Computed values

Within DFT-HSE06, C16H15N3O2S (P-1) is found to have a calculated minimum direct band gap of 2.87 eV and a calculated band gap with SOC of 2.87 eV.

CuHAsO4·H2O (P-1) was studied in r2SCAN+U+rVV10, where its shortest H–O bond length equals 0.97 angstrom, its shortest As–O bond length equals 1.66 angstrom and its shortest Cu–O bond length equals 1.93 angstrom.

Within DFT-r2SCAN, La2ZnPtO6 (R-3) is found to have a hole effective mass mh* in the (001) plane of 2.4 m₀ and a mh* (∥ c) of 1.9 m₀.

Within DFT-r2SCAN, Ti6PdGe (Pm-3) is found to have an ε′(633 nm) of -12 and an imaginary part of the dielectric constant at a wavelength of 633 nm of 17.

Within DFT-r2SCAN, ZrAl2Ge2 (Cmcm) is found to have an ωp of 4.73 eV, an rms Fermi velocity ⟨v_F²⟩^(1/2) of 5.86 ×10⁵ m/s, a ρλ of 13.8 ×10⁻¹⁶ Ω m², a min. plasma freq. of 3.24 eV, a maximum plasma frequency of 5.36 eV and a ρλ product along the best axis of 11.0 ×10⁻¹⁶ Ω m².

PbAlIrO6 (P-31c) was studied in DFT-r2SCAN, where its N(EF) equals 0.085 per eV per atom.

Ba2Mg4SnGe3 (P-4m2) was studied in DFT-r2SCAN, where its reflectivity at 450 nm equals 51 %, its reflectivity at 550 nm equals 43 %, its reflectivity at 633 nm equals 38 % and its reflectivity at 650 nm equals 38 %.

Within r2SCAN+rVV10, AgHgUBr6 (P-31c) is found to have an Ag 4d orbital occupancy per atom of 9.9, a band center ε_4d − E_VBM of occupied Ag states of -3.65 eV, a Hg 5d orbital occupancy per atom of 10, a band center ε_5d − E_VBM of occupied Hg states of -7.31 eV, a U 6d orbital occupancy per atom of 1.9 and a U 5f orbital occupancy per atom of 3.1.

Y4MnOS6 (P63mc) was studied in DFT-r2SCAN, where its magnitude of e²qQ/h at the O site equals 0.434 MHz and its O NQR frequency ν_NQR (highest line) equals 0.130 MHz.

Within DFT-HSE06, Mg3Ir2Si (Fd-3m) is found to have a calculated bandgap energy of 0.00 eV.

RaAg2SnS4 (I222) was studied in r2SCAN+rVV10, where its energy separation between the two highest valence bands equals 1.63 eV.

Within r2SCAN+rVV10, C30H24Cl6N4O8Zn2 (P-1) is found to have an effective hole mass 7° away from the [01−1] direction of 23 m₀ and a hole eff. mass (11° from a) of 47 m₀.